Computed values

HSE06 + transition-state theory with r2SCAN prefactors predicts that amorphous indium gallium zinc oxide (In:Ga:Zn = 4:1:1 in atomic ratio) with interstitial hydrogen (174-atom sample no. 6) (remark: a learned potential made the glass; the activation energy is too high, to judge by measurements) has a base-10 logarithm of the diffusivity prefactor D0 in cm²/s in the +1 charge state, 100–400 °C of 0.5.

HSE06 (relaxed in HSE06) + transition-state theory with r2SCAN prefactors gives interstitial H in non-crystalline In₂O₃ (180-atom sample no. 4) (remark: a learned potential made the glass; the activation energy is too high, to judge by measurements) a base-10 logarithm of the diffusivity prefactor D0 in cm²/s in the +1 charge state, 100–400 °C of -1.0.